According to r2SCAN, tetragonal Sr$_2$PtCuN (P4/mmm) has a ħω_p (intraband, unscreened) of 1.57 eV, a smallest eigenvalue of the unscreened plasma frequency tensor of 1.22 eV, a lowest bulk plasmon energy of 9.93 eV, a solar-weighted absorptance of an optically thick sample of 59 %, a visible transmittance T$_{vis}$ at a film thickness of 10 nm of 31 % and a bandwidth of hyperbolic dispersion of 0.00 eV.
According to r2SCAN, rhombohedral Y$_2$AgZn$_{16}$ (R3m) has a ħω_p (intraband, unscreened) of 3.95 eV, a lowest bulk plasmon energy of 12.18 eV, a solar-weighted absorptance of an optically thick sample of 35 %, a visible transmittance T$_{vis}$ at a film thickness of 10 nm of 16 %, a bandwidth of hyperbolic dispersion of 0.00 eV and an interband ε$_2$ averaged over 800–2500 nm of 49.
According to r2SCAN, tetragonal Nb$_2$Ru$_5$SnB$_2$ (P4/mbm) has a ħω_p (intraband, unscreened) of 3.11 eV, a smallest eigenvalue of the unscreened plasma frequency tensor of 1.42 eV, a lowest bulk plasmon energy of 23.67 eV, a solar-weighted absorptance of an optically thick sample of 46 %, a visible transmittance T$_{vis}$ at a film thickness of 10 nm of 14 % and a bandwidth of hyperbolic dispersion of 0.00 eV.
At the r²SCAN+rVV10 level, orthorhombic Ba$_3$Pd$_4$Sb$_4$ (Pmmm) shows a ħω_p (intraband, unscreened) of 3.16 eV, a smallest eigenvalue of the unscreened plasma frequency tensor of 2.86 eV, a lowest bulk plasmon energy of 11.69 eV, a solar-weighted absorptance of an optically thick sample of 58 %, a visible transmittance T$_{vis}$ at a film thickness of 10 nm of 43 % and a bandwidth of hyperbolic dispersion of 0.00 eV.
According to r2SCAN, Mg2Ga8Al (P4/mmm) has a ħω_p (intraband, unscreened) of 8.41 eV, a smallest eigenvalue of the unscreened plasma frequency tensor of 7.79 eV, a lowest bulk plasmon energy of 13.81 eV, a −ε′/ε″ (633 nm) of 1.5, a solar-weighted absorptance of an optically thick sample of 14 % and a visible transmittance T$_{vis}$ at a film thickness of 10 nm of 10 %.
According to r2SCAN, Pd6InAs (P4/mmm) has a ħω_p (intraband, unscreened) of 2.58 eV, a smallest eigenvalue of the unscreened plasma frequency tensor of 2.50 eV, a −ε′/ε″ (633 nm) of 0.15, a solar-weighted absorptance of an optically thick sample of 36 %, a visible transmittance T$_{vis}$ at a film thickness of 10 nm of 14 % and a bandwidth of hyperbolic dispersion of 0.00 eV.
According to r2SCAN, HfZr3N (Cm) has a ħω_p (intraband, unscreened) of 1.42 eV, a smallest eigenvalue of the unscreened plasma frequency tensor of 1.13 eV, a lowest bulk plasmon energy of 15.89 eV, a solar-weighted absorptance of an optically thick sample of 44 %, a visible transmittance T$_{vis}$ at a film thickness of 10 nm of 21 % and a bandwidth of hyperbolic dispersion of 0.00 eV.
According to r2SCAN, hexagonal Co$_3$Ni (P6$_3$/mmc) has a ħω_p (intraband, unscreened) of 6.41 eV, a smallest eigenvalue of the unscreened plasma frequency tensor of 6.29 eV, a −ε′/ε″ (633 nm) of 0.34, a solar-weighted absorptance of an optically thick sample of 31 %, a visible transmittance T$_{vis}$ at a film thickness of 10 nm of 12 % and a bandwidth of hyperbolic dispersion of 0.00 eV.
At the r²SCAN+rVV10 level, monoclinic MgBi$_2$ (C2/m) shows a ħω_p (intraband, unscreened) of 5.34 eV, a smallest eigenvalue of the unscreened plasma frequency tensor of 2.88 eV, a lowest bulk plasmon energy of 13.64 eV, a −ε′/ε″ (633 nm) of 0.34, a solar-weighted absorptance of an optically thick sample of 36 % and a visible transmittance T$_{vis}$ at a film thickness of 10 nm of 24 %.
According to r2SCAN, cubic ScMgPt$_2$ (Fm$\bar{3}$m) has a ħω_p (intraband, unscreened) of 7.56 eV, a lowest bulk plasmon energy of 11.65 eV, a −ε′/ε″ (633 nm) of 2.3, a solar-weighted absorptance of an optically thick sample of 25 %, a visible transmittance T$_{vis}$ at a film thickness of 10 nm of 56 % and an interband ε$_2$ averaged over 800–2500 nm of 16.
According to r2SCAN, tetragonal La$_2$Ir$_3$PdAs$_4$ (P$\bar{4}$m2) has a ħω_p (intraband, unscreened) of 3.44 eV, a smallest eigenvalue of the unscreened plasma frequency tensor of 2.39 eV, a lowest bulk plasmon energy of 16.74 eV, a solar-weighted absorptance of an optically thick sample of 49 %, a visible transmittance T$_{vis}$ at a film thickness of 10 nm of 39 % and a bandwidth of hyperbolic dispersion of 0.00 eV.
According to r2SCAN, BaSrZnIn (F-43m) has a ħω_p (intraband, unscreened) of 4.11 eV, a lowest bulk plasmon energy of 9.11 eV, a −ε′/ε″ (633 nm) of 0.37, a solar-weighted absorptance of an optically thick sample of 38 %, a visible transmittance T$_{vis}$ at a film thickness of 10 nm of 30 % and an interband ε$_2$ averaged over 800–2500 nm of 28.
According to r2SCAN, tetragonal HfRhIrIn (I$\bar{4}$m2) has a ħω_p (intraband, unscreened) of 4.96 eV, a smallest eigenvalue of the unscreened plasma frequency tensor of 1.97 eV, a lowest bulk plasmon energy of 14.67 eV, a solar-weighted absorptance of an optically thick sample of 44 %, a visible transmittance T$_{vis}$ at a film thickness of 10 nm of 23 % and a bandwidth of hyperbolic dispersion of 0.76 eV.
According to r2SCAN, hexagonal Hf$_6$NiTe$_2$ (P$\bar{6}$2m) has a ħω_p (intraband, unscreened) of 3.00 eV, a smallest eigenvalue of the unscreened plasma frequency tensor of 0.96 eV, a lowest bulk plasmon energy of 18.51 eV, a −ε′/ε″ (633 nm) of 0.05, a solar-weighted absorptance of an optically thick sample of 44 % and a visible transmittance T$_{vis}$ at a film thickness of 10 nm of 26 %.
According to r2SCAN, orthorhombic Pd$_6$Cu$_5$Ge (Cmmm) has a ħω_p (intraband, unscreened) of 4.52 eV, a smallest eigenvalue of the unscreened plasma frequency tensor of 4.34 eV, a −ε′/ε″ (633 nm) of 0.52, a solar-weighted absorptance of an optically thick sample of 36 %, a visible transmittance T$_{vis}$ at a film thickness of 10 nm of 28 % and a bandwidth of hyperbolic dispersion of 0.00 eV.
At the r2SCAN level, tetragonal Ir$_2$MoSi (P4/mmm) shows a ħω_p (intraband, unscreened) of 3.72 eV, a smallest eigenvalue of the unscreened plasma frequency tensor of 3.55 eV, a solar-weighted absorptance of an optically thick sample of 44 %, a visible transmittance T$_{vis}$ at a film thickness of 10 nm of 16 %, a bandwidth of hyperbolic dispersion of 0.00 eV and an interband ε$_2$ averaged over 800–2500 nm of 33.
At the r2SCAN level, orthorhombic Sc$_2$Pt$_4$GaGe (Amm2) shows a ħω_p (intraband, unscreened) of 3.50 eV, a smallest eigenvalue of the unscreened plasma frequency tensor of 2.54 eV, a lowest bulk plasmon energy of 13.79 eV, a solar-weighted absorptance of an optically thick sample of 49 %, a visible transmittance T$_{vis}$ at a film thickness of 10 nm of 23 % and a bandwidth of hyperbolic dispersion of 0.00 eV.
According to r2SCAN, orthorhombic Ca$_6$Ag$_5$Zn (Cmmm) has a ħω_p (intraband, unscreened) of 5.75 eV, a smallest eigenvalue of the unscreened plasma frequency tensor of 5.67 eV, a lowest bulk plasmon energy of 10.23 eV, a −ε′/ε″ (633 nm) of 0.85, a solar-weighted absorptance of an optically thick sample of 29 % and a visible transmittance T$_{vis}$ at a film thickness of 10 nm of 52 %.
According to r2SCAN, cubic Y$_2$PtAg (Fm$\bar{3}$m) has a ħω_p (intraband, unscreened) of 5.22 eV, a lowest bulk plasmon energy of 11.34 eV, a −ε′/ε″ (633 nm) of 1.1, a solar-weighted absorptance of an optically thick sample of 38 %, a visible transmittance T$_{vis}$ at a film thickness of 10 nm of 62 % and an interband ε$_2$ averaged over 800–2500 nm of 29.
At the r²SCAN+rVV10 level, InHf4S8 (R-3m) shows a ħω_p (intraband, unscreened) of 2.12 eV, a smallest eigenvalue of the unscreened plasma frequency tensor of 0.52 eV, a lowest bulk plasmon energy of 1.00 eV, a width of the transparent region above the plasmon frequency of 0.97 eV, a solar-weighted absorptance of an optically thick sample of 72 % and a visible transmittance T$_{vis}$ at a film thickness of 10 nm of 70 %.
According to r2SCAN, orthorhombic Ta$_2$V$_3$B$_6$ (Cmmm) has a ħω_p (intraband, unscreened) of 4.22 eV, a smallest eigenvalue of the unscreened plasma frequency tensor of 3.82 eV, a solar-weighted absorptance of an optically thick sample of 42 %, a visible transmittance T$_{vis}$ at a film thickness of 10 nm of 23 % and an interband ε$_2$ averaged over 800–2500 nm of 37.
At the r2SCAN level, Y3Mg3RhCu2 (P-62m) shows a ħω_p (intraband, unscreened) of 3.39 eV, a smallest eigenvalue of the unscreened plasma frequency tensor of 2.73 eV, a lowest bulk plasmon energy of 11.98 eV, a −ε′/ε″ (633 nm) of 0.58, a solar-weighted absorptance of an optically thick sample of 36 % and a visible transmittance T$_{vis}$ at a film thickness of 10 nm of 38 %.
At the r2SCAN level, Sr2MgIn2 (C2/m) shows a ħω_p (intraband, unscreened) of 3.06 eV, a smallest eigenvalue of the unscreened plasma frequency tensor of 2.69 eV, a lowest bulk plasmon energy of 10.48 eV, a −ε′/ε″ (633 nm) of 0.39, a solar-weighted absorptance of an optically thick sample of 43 % and a visible transmittance T$_{vis}$ at a film thickness of 10 nm of 35 %.
At the r2SCAN level, tetragonal InNb$_4$O$_5$F (P4/mmm) shows a ħω_p (intraband, unscreened) of 2.53 eV, a smallest eigenvalue of the unscreened plasma frequency tensor of 0.77 eV, a lowest bulk plasmon energy of 12.60 eV, a solar-weighted absorptance of an optically thick sample of 62 %, a visible transmittance T$_{vis}$ at a film thickness of 10 nm of 35 % and a bandwidth of hyperbolic dispersion of 0.34 eV.